Computed values

| formula | symmetry | system | theory | remark | defect formation energy [eV] |
|---|---|---|---|---|---|
| Ca$_6$MoO$_8$ | Fm$\bar{3}$m | neutral interstitial molybdenum ($\mathrm{Mo_{i}}$), supercell size: 30 atoms, reference: pure elements | r²SCAN | - | 2.88 |
| Ga$_6$AsSb$_5$ | C2 | neutral antimony-on-gallium antisite defect ($\mathrm{Sb_{Ga}}$) (site 3 of 3), supercell size: 36 atoms, reference: pure elements | r²SCAN | doubtful | 2.04 |
| Rb2MgCl2Br2 | I4/mmm | neutral Br vacancy, 35-atom cell, from the pure elements | PET-OMat-S (machine-learned potential) | - | 3.23 |
| ordered Ta$_{1.5}$Nb$_{0.5}$CN | P3m1 | neutral vacant nitrogen site ($\mathrm{Va_{N}}$) (next to 1 Nb and 3 Ta), supercell size: 32 atoms, reference: pure elements | GGA-PBEsol | - | 2.31 |
| In$_6$AlAs$_2$Sb$_5$ | Cm | neutral vacant indium site ($\mathrm{Va_{In}}$) (site 5 of 6), supercell size: 42 atoms, reference: pure elements | r2SCAN+D3(BJ) | doubtful: it includes the strain energy of another functional's geometry | 3.10 |
| Y$_6$Se$_2$S$_3$ | P$\bar{1}$ | neutral selenium-on-yttrium antisite defect ($\mathrm{Se_{Y}}$) (next to 3 S and 3 Se), supercell size: 33 atoms, reference: pure elements | GGA-PBEsol | doubtful: it relaxed to a cell whose proportions differ from the given one's by over 8% | 3.37 |
| RbNaCuAs | P2$_1$/m | neutral copper-on-arsenic antisite defect ($\mathrm{Cu_{As}}$), supercell size: 32 atoms, reference: pure elements | HSE | doubtful: it includes the strain energy of another functional's geometry | 3.81 |
| Zr$_8$Al$_2$C$_3$N$_3$ | P$\bar{3}$m1 | neutral carbon-on-nitrogen antisite defect ($\mathrm{C_{N}}$) (site 1 of 2), supercell size: 48 atoms, reference: pure elements | MACE-MPA-0 (machine-learned potential) | - | 1.24 |
| TeSe2 | - | neutral Se vacancy in a sheet, 36-atom cell, Se-rich | SG4 | doubtful: it includes the strain energy of another functional's geometry | 1.12 |
| Cu2CdGeS2Te2 | Fmm2 | neutral S interstitial, 32-atom cell, from the pure elements | PET-OMAD-S (machine-learned potential) | - | 1.06 |
| Ti$_2$TaSn | P4$_2$/mmc | neutral vacant tantalum site ($\mathrm{Va_{Ta}}$), supercell size: 32 atoms, reference: pure elements | LDA | doubtful: it includes the strain energy of another functional's geometry | 1.71 |
| Zr$_6$PtIn | Pm$\bar{3}$ | neutral vacant platinum site ($\mathrm{Va_{Pt}}$), supercell size: 32 atoms, reference: pure elements | r²SCAN | - | 5.08 |
| Ta3Nb5P8 | Cm | neutral P vacancy (site 4 of 8), 32-atom cell, from the pure elements | GGA-PBEsol | - | 4.54 |
| Ba6ZrS8 | Fm-3m | neutral Ba vacancy, 30-atom cell, from the pure elements | r²SCAN | - | 7.70 |
| TaSn$_2$Se$_6$ | - | neutral selenium-on-tin antisite defect ($\mathrm{Se_{Sn}}$) in a sheet, supercell size: 27 atoms, reference: pure elements | MACE-MPA-0 (machine-learned potential) | - | 1.52 |
| Co$_2$As$_2$O$_7$ | P1 | neutral fluorine interstitial ($\mathrm{F_{i}}$), supercell size: 33 atoms, reference: pure elements | r²SCAN | not the ground state; doubtful: it includes the strain energy of another functional's geometry | -1.55 |